A Ga atom (bonded to 4 O; 2.46 Å from the defect) at interstitial H (charge -1; as a hydroxyl; nearest metals Ga at 2.4 Å, Ga at 2.5 Å, Ga at 2.5 Å, Ga at 2.8 Å and In at 2.9 Å) in amorphous In-Ga-O with In:Ga = 1:1 was studied in r2SCAN meta-GGA (remark: not checked against measurements; a learned potential made the glass; it may ionize in a larger cell; metals trap two of the electrons, and in HSE06 such forms are almost never as stable as charge +1; includes a lasting rearrangement of the glass; without the cell's charged background, about 0.2 eV higher per unit of positive charge; with the core hole its sign may differ), where its Ga 1s XPS binding energy shift (initial-state approximation) referenced to the mean of all Ga sites in the defect-free film equals -0.09 eV and its Ga 1s binding energy shift in the initial-state approximation, relative to the same atom without the defect equals 0.02 eV.

Within PBE0-D3(BJ)//ωB97X-D3(BJ), the gas-phase dissociative ionization e⁻ + Hf(CH2tBu)Cl3 → HfCl3 + CH2tBu⁺ (rearranged) + 2 e⁻ (remark: not checked against measurements) is found to have a reaction threshold energy from thermochemistry at 0 K of 9.61 eV.

HF-induced splitting of Sn(OH)2F-OSn(OH)3 (SnO2 model cluster) at its Sn–O bond under aqueous conditions (3 further explicit waters, etchant at 1 mol/L, a path on which the metal first binds the new group) was studied in PBE0-D3(BJ)/SMD//B3LYP-D4 (remark: this method missed its lab check; no saddle was found, so a constrained structure stands in for it; includes the metal's uptake of water; the metal may hold too few waters; forms with a further bridge, which can be much lower, were left out), where its Gibbs free energy of TS2 (Sn–O bond cleavage) relative to the separated reactants at 25 °C equals -46.6 kJ/mol.

Within HSE06 on r²SCAN geometries, an In atom (bonded to 6 O; 3.16 Å from the defect) at interstitial H (charge +1; as a hydroxyl; nearest metals In at 2.5 Å, Ga at 2.5 Å, Zn at 2.5 Å, In at 2.5 Å and In at 3.0 Å) in amorphous InGaZnO4 (remark: such values missed their lab check, which had only other elements; a learned potential made the glass) is found to have an indium-115 quadrupolar coupling C_Q of -101 MHz.

Within transition-state theory on HSE06-D3(BJ)//r²SCAN+rVV10, the reaction OH* + aniline → NHPh* + H2O on La2O3(0001) (hexagonal, hydroxylated, 10.0 OH/nm²) (1.20 nm² cell, gas at 10 Pa) (remark: r2SCAN+rVV10 missed its lab check on sticking probabilities; includes a rearrangement of the surface; the slab has a lower form; the surface has many forms, and lower ones may exist) is found to have an Arrhenius activation energy at 250 °C, relative to the adsorbed state of 0.25 eV and a log10 of the rate constant from the adsorbed state in s⁻¹ at 250 °C of 10.2.

a Si dangling bond backed by two Si and one O near the SiO2/Si0.75Ge0.25(001) interface, with the Si0.75Ge0.25 strained to Si (0.7 Å into the Si0.75Ge0.25 from interface 2, total charge 0, reaction: Si• + H2 → Si-H + H) was studied in RPBE (remark: one path at one site in one model; the released atom ends up bonded, not free; the same calculation in HSE06 missed its lab check), where its E_TS − E_IS equals 0.36 eV, its E_a,rev equals 0.41 eV and its energy change of the reaction (products minus reactants) equals -0.05 eV.

Within transition-state theory on r²SCAN+rVV10, MoCl5 adsorbed on a full inhibitor layer of acetylacetone (enol) (bound by Hacac → C5H7O2* + ½ H2; 2.7 per nm²), less one molecule per cell, on clean Cu(111) (1.48 nm² cell) (remark: not checked against measurements; with estimated vibrations) is found to have an Arrhenius desorption activation energy of the intact molecule at 400 °C of 4.23 eV, a log10 of the attempt frequency for molecular desorption in s⁻¹ at 400 °C of 17.7, a log10 k_des (k_des in s⁻¹) for desorption of the intact molecule at 250 °C of -23.0, a log10 k_des (k_des in s⁻¹) for desorption of the intact molecule at 400 °C of -13.9 and a log10 k_des (k_des in s⁻¹) for desorption of the intact molecule at 550 °C of -8.2.

Within HSE06 on r²SCAN geometries, the F-43m InAs host with zinc incorporated at 3.12% of the indium lattice positions (5.6×10²⁰ cm⁻³) (periodic array of neutral dopants, at the undoped r2SCAN+rVV10 lattice, no spin-orbit coupling) (remark: this method missed its lab check) is found to have an absorption-edge blueshift of 0.376 eV, a hole optical effective mass of 0.452 m0 and a bare plasma frequency ω_p of 1.30 eV.

Within HSE06-D3(BJ)//r²SCAN+rVV10, the reaction O-H* + CoCp2 → O-Co(C5H5)* + CpH (first ligand exchange) on hydroxylated (0001) surface of α-Al2O3 with a bridging OH density of 15.3 nm⁻² (1.37 nm² cell) (remark: not checked against measurements; includes a rearrangement after desorption; its electronic state is in doubt) is found to have a desorption energy of the volatile product of -0.90 eV.

Within DFT (PBEsol), monoclinic P21/c ZrO2 with 9.38% cation-site Zn doping and 4.69% of O sites vacant for charge compensation (stress-free, one quasi-random Zr29Zn3O61 cell) is found to have an orientationally averaged static dielectric constant, clamped cell of 20.3, a lowest principal static dielectric constant at constant strain of 17.7, a middle principal static relative permittivity at fixed strain of 21.4 and a highest principal component of the static clamped-strain permittivity of 21.7.

Within RPBE//rev-vdW-DF2, Br–Si bond scission of SiBr* to Br* + Si* over Mo(321) (remark: not checked against measurements) is found to have a reaction energy relative to isolated adsorbed species, without coadsorbate interactions of -1.94 eV.

The reaction N-H* + Hf(OtBu)4 → N-Hf(OtBu)3* + tBuOH (first ligand exchange) on NH2/NH-terminated β-Si3N4(0001) (6.0 NH2 nm⁻², 6.0 NH nm⁻²) (1.50 nm² cell) was studied in RPBE//r²SCAN+rVV10 (remark: not checked against measurements), where its binding energy before reaction (negative if bound) equals 0.91 eV, its E(separated products) − E(separated reactants) equals 1.24 eV, its overall reaction energy at the best site found, separated reactants to separated products equals 1.51 eV, its reaction energy excluding product desorption (separated reactants to adsorbed products) equals 2.39 eV and its desorption energy of the volatile product equals -1.15 eV.